LAK on r2SCAN geometries run on amorphous InGaZnO4 (cooled at 270 K/ps), O atom (bonded to 3 In and 1 Ga at 1.89 to 2.32 Å), defect-free, quenched sample 6 (remark: such values missed their lab check; a learned potential made the glass) finished: C_Q (e²qQ/h) of ¹⁷O = -4.07 MHz